First-principles data

Task: estimate the PBEsol+DMFT result for rhombohedral nickel metasilicate (NiSiO3) [R-3, rhombohedral] (lattice fixed to that of NiGeO3).
Answer: largest lasting moment of a d shell in the paramagnet 1.906 μB and largest instantaneous moment of a d shell 1.930 μB

Task: estimate the PBEsol+DMFT result for rhombohedral Ni4Au [R-3m, rhombohedral] (pressurized to 4 GPa).
Answer: largest lasting moment of a d shell in the paramagnet 0.391 μB, largest instantaneous moment of a d shell 1.040 μB and mass enhancement of the quasiparticles 2.638

Q: What does PBEsol+DMFT give for tetragonal ordered Mo0.5W0.5Pt4 [P4/m, tetragonal]?
A: The largest lasting moment of a d shell in the paramagnet is 0.146 μB, the largest instantaneous moment of a d shell is 1.800 μB and the mass enhancement of the quasiparticles is 1.022.

Task: estimate the PBEsol+DMFT result for hexagonal titanium(II) oxide (TiO) [P-62m, hexagonal] ((10-10) plane strained biaxially by -2.4%).
Answer: largest lasting moment of a d shell in the paramagnet 0.023 μB, largest instantaneous moment of a d shell 1.483 μB and mass enhancement of the quasiparticles 1.200

Q: What does PBEsol+DMFT give for tetragonal Rh4Zn3Al [I4/mmm, tetragonal]?
A: The largest lasting moment of a d shell in the paramagnet is 0.061 μB, the largest instantaneous moment of a d shell is 1.087 μB and the mass enhancement of the quasiparticles is 1.129.

Q: What does PBEsol+DMFT give for tetragonal ordered Ta2.5Nb0.5C2 [P4/m, tetragonal] (pressurized to 1.5 GPa)?
A: The largest lasting moment of a d shell in the paramagnet is 0.084 μB, the largest instantaneous moment of a d shell is 1.663 μB and the mass enhancement of the quasiparticles is 1.020.

Task: estimate the PBEsol+DMFT result for Ti4CN3 [P2/m].
Answer: largest lasting moment of a d shell in the paramagnet 0.074 μB, largest instantaneous moment of a d shell 1.465 μB and mass enhancement of the quasiparticles 1.133

Task: estimate the PBEsol+DMFT result for cubic TiPtSi [F-43m, cubic] ((110) plane strained biaxially by +1%).
Answer: largest lasting moment of a d shell in the paramagnet 0.000 μB and largest instantaneous moment of a d shell 1.575 μB

Task: estimate the PBEsol+DMFT result for trigonal CoCu2Sn2 [P3m1, trigonal] (pressurized to 16 GPa).
Answer: largest lasting moment of a d shell in the paramagnet 0.133 μB, largest instantaneous moment of a d shell 1.310 μB and mass enhancement of the quasiparticles 1.257

Q: What does PBEsol+DMFT give for orthorhombic copper(I) chromite (CuCrO2) [Cmcm, orthorhombic] (pressurized to 3 GPa)?
A: The largest lasting moment of a d shell in the paramagnet is 2.877 μB and the largest instantaneous moment of a d shell is 3.031 μB.

Q: What does PBEsol+DMFT give for FeB-type titanium monosilicide ((001) plane strained biaxially by -0.5%)?
A: The largest lasting moment of a d shell in the paramagnet is 0.066 μB, the largest instantaneous moment of a d shell is 1.639 μB and the mass enhancement of the quasiparticles is 1.138.

Task: estimate the PBEsol+DMFT result for tetragonal SrRhSn [P4/nmm, tetragonal].
Answer: largest lasting moment of a d shell in the paramagnet 0.116 μB, largest instantaneous moment of a d shell 1.123 μB and mass enhancement of the quasiparticles 1.098

Task: estimate the PBEsol+DMFT result for orthorhombic dicalcium cuprate (Ca2CuO3) [Immm, orthorhombic].
Answer: largest lasting moment of a d shell in the paramagnet 0.751 μB and largest instantaneous moment of a d shell 0.906 μB

Task: estimate the PBEsol+DMFT result for monoclinic SrTiF5 [C2/c, monoclinic] (pressurized to 3 GPa).
Answer: largest lasting moment of a d shell in the paramagnet 0.982 μB and largest instantaneous moment of a d shell 1.218 μB

Q: What does PBEsol+DMFT give for trigonal SrNiTeO6 [P312, trigonal] ((0001) plane strained biaxially by +1.2%)?
A: The largest lasting moment of a d shell in the paramagnet is 0.010 μB and the largest instantaneous moment of a d shell is 1.179 μB.

Task: estimate the PBEsol+DMFT result for LaRuP [P63/mmc].
Answer: largest lasting moment of a d shell in the paramagnet 0.138 μB, largest instantaneous moment of a d shell 1.495 μB and mass enhancement of the quasiparticles 1.119

Q: What does PBEsol+DMFT give for Ta2NbAu6 [R-3m]?
A: The largest lasting moment of a d shell in the paramagnet is 0.116 μB, the largest instantaneous moment of a d shell is 1.760 μB and the mass enhancement of the quasiparticles is 1.044.

Q: What does PBEsol+DMFT give for tetragonal TiNi5Sb [P4/mmm, tetragonal] (lattice fixed to that of TiPd5Sb)?
A: The largest lasting moment of a d shell in the paramagnet is 0.106 μB, the largest instantaneous moment of a d shell is 1.620 μB and the mass enhancement of the quasiparticles is 1.557.

Q: What does PBEsol+DMFT give for tetragonal Sr2NbO4 [I4/mmm, tetragonal] (lattice fixed to that of Ba2NbO4)?
A: The largest lasting moment of a d shell in the paramagnet is 0.433 μB, the largest instantaneous moment of a d shell is 1.503 μB and the mass enhancement of the quasiparticles is 1.467.

Q: What does PBEsol+DMFT give for half-Heusler TiIrSb?
A: The largest lasting moment of a d shell in the paramagnet is 0.000 μB and the largest instantaneous moment of a d shell is 1.566 μB.

Task: estimate the PBEsol+DMFT result for rhombohedral MnCr2SnO6 [R3, rhombohedral].
Answer: largest lasting moment of a d shell in the paramagnet 4.828 μB and largest instantaneous moment of a d shell 4.845 μB

Q: What does PBEsol+DMFT give for NbCdBr4 [C2/m]?
A: The largest lasting moment of a d shell in the paramagnet is 1.995 μB and the largest instantaneous moment of a d shell is 2.423 μB.

Task: estimate the PBEsol+DMFT result for cubic MoZn7 [Fm-3m, cubic].
Answer: largest lasting moment of a d shell in the paramagnet 0.189 μB, largest instantaneous moment of a d shell 1.737 μB and mass enhancement of the quasiparticles 1.111

Task: estimate the PBEsol+DMFT result for orthorhombic ScRhPtAu [Pmmm, orthorhombic].
Answer: largest lasting moment of a d shell in the paramagnet 0.150 μB, largest instantaneous moment of a d shell 1.189 μB and mass enhancement of the quasiparticles 1.123

Q: What does PBEsol+DMFT give for orthorhombic Lu2MnNi3Ge4 [C222, orthorhombic]?
A: The largest lasting moment of a d shell in the paramagnet is 0.894 μB, the largest instantaneous moment of a d shell is 2.157 μB and the mass enhancement of the quasiparticles is 1.425.

Q: What does PBEsol+DMFT give for tetragonal VNi8 [I4/mmm, tetragonal]?
A: The largest lasting moment of a d shell in the paramagnet is 0.174 μB, the largest instantaneous moment of a d shell is 1.884 μB and the mass enhancement of the quasiparticles is 1.780.

Q: What does PBEsol+DMFT give for hexagonal BaPdSn [P6_3/mmc, hexagonal] (lattice fixed to that of BaCuSn)?
A: The largest lasting moment of a d shell in the paramagnet is 0.013 μB, the largest instantaneous moment of a d shell is 0.585 μB and the mass enhancement of the quasiparticles is 1.004.

Task: estimate the PBEsol+DMFT result for orthorhombic NbCo5 [Cmmm, orthorhombic].
Answer: largest lasting moment of a d shell in the paramagnet 0.586 μB, largest instantaneous moment of a d shell 1.737 μB and mass enhancement of the quasiparticles 1.864

Q: What does PBEsol+DMFT give for trigonal Y3PdIn2 [P-3m1, trigonal]?
A: The largest lasting moment of a d shell in the paramagnet is 0.026 μB, the largest instantaneous moment of a d shell is 0.744 μB and the mass enhancement of the quasiparticles is 1.006.

Q: What does PBEsol+DMFT give for monoclinic CsVBr6 [C2/m, monoclinic]?
A: The largest lasting moment of a d shell in the paramagnet is 0.076 μB and the largest instantaneous moment of a d shell is 1.648 μB.

Q: What does PBEsol+DMFT give for CsCl-type VRu?
A: The largest lasting moment of a d shell in the paramagnet is 0.447 μB, the largest instantaneous moment of a d shell is 1.890 μB and the mass enhancement of the quasiparticles is 1.379.

Q: What does PBEsol+DMFT give for orthorhombic Ni5Ag3 [Cmmm, orthorhombic] (lattice fixed to that of Pd5Ag3)?
A: The largest lasting moment of a d shell in the paramagnet is 0.689 μB, the largest instantaneous moment of a d shell is 1.039 μB and the mass enhancement of the quasiparticles is 5.165.